When a neutral Nb-site vacancy in ordered Ba0.5Sr0.5NbO3 (space group P4/mmm) (vs. pure elements, 30 atoms/cell) is calculated with DFT (r2SCAN) (remark: doubtful: it includes the strain energy of another functional's geometry), the defect formation energy is 2.5 eV.